Simulation summary

| Crystal | Space group | Functional | Shear modulus [GPa] | Young's modulus E [GPa] |
|---|---|---|---|---|
| Na4Ca2N | P-3m1 | r2SCAN+rVV10 | 8 | 20 |
| Hf₂YbSmSi₈C₃N₁₁ | P1, no. 1 | DFT (r2SCAN) | 131 | 322 |
| ScBr₂Cl | C2/m, no. 12 | r2SCAN+D4 | 12 | 29 |
| Ag2MgSiSe4 | I-42m | r2SCAN+rVV10 | 14 | 38 |
| PbGeO3 | R-3 | r2SCAN+rVV10 | 32 | 79 |
| GaMgTeI₂ | R3m, no. 160 | r2SCAN+rVV10 | 13 | 32 |
| Sn₂InNaSb₄ | I-4, no. 82 | DFT (r2SCAN) | 9 | 24 |
| Cu₂PmBS₄ | Ama2, no. 40 | DFT (r2SCAN) | 37 | 99 |
| Sn₂InAuZn₂Te₈ | P-4, no. 81 | DFT (r2SCAN) | 16 | 40 |
| Rh₃Bi₃O₁₁ | Pn-3, no. 201 | DFT (PBEsol) | 62 | 164 |
| CaPt2AuB | I4mm | DFT (r2SCAN) | 52 | 141 |
| AlScBe₆Ag₂O₁₀ | P-3m1, no. 164 | DFT (r2SCAN) | 72 | 192 |